With harmonic transition-state theory on optB88-vdW//rev-vdW-DF2, we obtain for CHCCHO* dissociation to CHCCH* + O* at the (100) surface of rhodium (remark: the same calculation in rev-vdW-DF2 missed its lab check on barriers) a log10 kf(200 °C) in s⁻¹ of 1.7, a log10 kf(300 °C) in s⁻¹ of 3.7, a log10 kf(400 °C) in s⁻¹ of 5.1, a log₁₀(k_−1/s⁻¹), reverse step, per site with θ = 1 for each reacting adsorbate, T = 300 °C of 4.1 and a log₁₀ of the surface reaction probability per collision from the gas phase at 300 °C of 0.0.

Calculations on the reaction Ir(EtCp)(cod)* → Ir(cyclo[C(CHCH3)CHCHCHCH])(cod)* + H* on Ir(111) precovered with 3.7 CO per nm² (1.61 nm² cell, cod: 1,5-cyclooctadiene) with harmonic transition-state theory on RPBE//rev-vdW-DF2 (remark: may be too fast, as any rise to the separated fragments isn't counted; the reactant is unbound in this method, so this means little) yield a log10 kf(200 °C) in s⁻¹ of 7.8, a log10 kf(300 °C) in s⁻¹ of 8.7 and a log10 kf(400 °C) in s⁻¹ of 9.4.